First-principles data

monoclinic CuC2NH5I [C2/c]
functional: HSE06+D3
computed band-gap energy: 3.8 eV

hexagonal AgMg3(0001) surface [P6_3/mmc]
functional: r2SCAN meta-GGA
E_surf: 0.8 J/m²

orthorhombic Al4SiC4 [Pnma]
functional: TASK
computed difference between the minimum direct gap and the fundamental gap with the TASK functional: 0.04 eV

CsPt4O8 [C2/m]
functional: HSE06 hybrid DFT
net magnetization: 0.0 μ_B/atom

tetragonal La4TlTe3(001) surface [I4/mmm]
functional: r2SCAN+rVV10
E_surf: 0.7 J/m²

monoclinic AlCdCuTe3 [Cc]
functional: HSE06 hybrid DFT
computed minimum direct energy gap: 1.74 eV
density: 5.40 g/cm³
E_compound − E_competing phases: 15 meV per atom

cubic FeMg6O8 [Fm-3m]
functional: r2SCAN meta-GGA
E_f: -2.7 eV per atom

orthorhombic V3Si2O8 [Cmce]
functional: r2SCAN+U+rVV10
four-phonon contribution to the total scattering rate of heat-carrying phonons at 300 K (BTE, r2SCAN+U): 11.0 %
Λ_50 (r2SCAN+U phonon BTE, 300 K): 81.7 nm

cubic OsCa2H6 [Fm-3m], temperature: 300
functional: Boltzmann equation in PET-MAD, on a structure that the potential relaxed and DFT didn't
direction-averaged lattice thermal conductivity at 300 K from the phonon BTE with a machine-learning interatomic potential: 13.94 W/(m·K)
κ_L along the highest-κ_L direction (BTE, MLIP, 300 K): 13.94 W/(m·K)
lowest principal lattice thermal conductivity (LTC) at 300 K from a phonon BTE calculation with a machine learning potential (MLP): 13.94 W/(m·K)
anisotropy factor κ_lat(max)/κ_lat(min) at T = 300 K from the BTE with MLIP force constants: 1.00
isotropic average of κ_l at 300 K in the absence of isotopic disorder (MLFF-based Boltzmann transport calculation): 14.50 W/(m·K)
average fractional linewidth Γ/ω at T = 300 K from the phonon BTE with an ML potential: 3.12 %

Ag2HgSiSeS3 [Cm]
functional: r2SCAN+rVV10
computed band-gap energy: 0.7 eV

triclinic Nb4Na3O12 [P1]
functional: HSE06, on the structure from r2SCAN
electronic dielectric constant: 4.79

tetragonal ZrSc3O [P4/mmm]
functional: Meep, on r2SCAN
extinction ratio of the wire-grid polariser at a wavelength of 193 nm: 10.5 dB
wire grid polarizer transmission (193 nm): 23 %

rhombohedral Sn2Ni2NbSc [R3m]
functional: strained cells' stresses (r2SCAN)
AMSET input longitudinal modulus: 232 GPa

tetragonal TaGaSr2O6 [I4/m]
functional: PBE0
computed band-gap energy: 6.5 eV

cubic SnSr6O8 [Fm-3m], element: O
functional: r2SCAN, with a core hole
site-averaged oxygen 1s XPS binding energy calculated with a core hole: 527.40 eV
span of 1s XPS binding energies over all oxygen sites: 0.07 eV

rhombohedral BiAlCdTe [R3m], temperature: 900, bands: hse06, carriers: electrons, doping: 19
functional: phonons at Γ and the response to a field (r2SCAN+rVV10)
AMSET input static dielectric constant ε_0: 13.9
effective POP energy: 23 meV